| compound | symmetry | case | experiment | method | remark | result |
|---|---|---|---|---|---|---|
| PdZrF₆ | Fm3̄m | (0001) facet | - | r²SCAN | - | surface energy 0.5 J/m^2 |
| Zr₂S | Pnnm | - | - | r²SCAN | - | formation energy per atom -1.2 eV per atom |
| RbTbO2 | R-3m | (0001) surface | - | r2SCAN+rVV10 | - | surface energy 0.8 J/m^2 |
| Hg₃AsBr₃ | P3̄m1 | - | - | r2SCAN+rVV10 | - | total magnetic moment per atom 0.0 μB/atom |
| orthorhombic magnesium silicon nitride | - | no spin | - | r²SCAN | - | formation energy per atom -1.4 eV per atom |
| CaScAs | I4/mmm | - | - | r²SCAN | the magnetic order is undecided | maximum local magnetic moment 0.45 μ_B; μ0M 0.12 T; unsigned degree of spin polarisation at EF 48 %; energy by which FM order is favored over the best competing order 0.0 meV per magnetic atom |
| Sc₄AsS₃ | R3̄m | - | - | r2SCAN+rVV10 | - | total magnetic moment per atom 0.0 μB/atom |
| orthorhombic silicon diphosphide | Pbam | - | SiP2 (phase not stated): bulk modulus 128.4 GPa (298 K) | r2SCAN+rVV10 | - | compression modulus 26 GPa |
| Ca₂Pd₄Ge₃ | Cmce | - | - | r²SCAN | - | compression modulus 106 GPa |
| Ba₃Mo₂O₈ | C2/c | - | - | r²SCAN | - | volume 17 Å³ per atom |
| Ga₄GeO₇ | Pmn2₁ | - | - | r²SCAN | - | volume 14 Å³ per atom |
| Li8Sb2Te | I4/mmm | - | - | r²SCAN | - | volume 19 Å³ per atom |
| chalcopyrite magnesium silicon phosphide | - | - | - | derived from r2SCAN and from AFQMC on cohesion (with the RPA's size correction) | - | AFQMC cohesive energy density 0.1853 eV/Å³ |
| Ba₃Hf₂O₇ | I4/mmm | - | - | G0W0 with the Bethe-Salpeter equation (from r2SCAN) | - | calculated G0W0+BSE optical gap 5.19 eV; lowest direct exciton energy (G0W0+BSE) 5.29 eV; calculated Eb of the optical-gap exciton 0.52 eV |
| Mg2SnGeP4 | I-4 | - | - | HSE06, with r2SCAN's spin-orbit correction | - | calculated band-gap energy (Eg) in the PV cell 2.26 eV |
| Ba₄Fe₄O₁₁ | Amm2 | - | - | r²SCAN | - | theoretical density 6.27 g cm⁻³; decomposition energy (negative if stable) 21 meV atom⁻¹; cohesive energy 5.33 eV per atom |